Computed values

Task: estimate the r2SCAN+rVV10 result for a gain peak (mostly the O-H stretch of weakly hydrogen-bonded OH bonded to Si; the 2nd highest in wavenumber of 3 such) in the infrared difference spectrum (after less before, reacting groups only, field normal to the surface, 20 cm-1 line width) of the step O-H* + HfCp2Cl2 → O-Hf(C5H5)2Cl* + HCl on α-cristobalite SiO2(101) with 4.9 single silanols per nm² (1.6 nm² cell) (remark: such values missed their lab check in r2SCAN+rVV10; the product may have lower forms).
Answer: band position (harmonic approximation) 3738 cm^-1